Calculated properties

Crystal	Space group	Functional	Volume [A^3/atom]
Nb2NiAs	P2_1/m	DFT (r2SCAN)	15